First-principles data

crystal	symmetry	method	remark	electronic density of states near the Fermi level (within about 0.4 eV) [states/eV per atom]
In6N5P	P3m1, #156	DFT (PBEsol)	-	0.069
L10 CuNi	-	r2SCAN meta-GGA	doubtful	1.039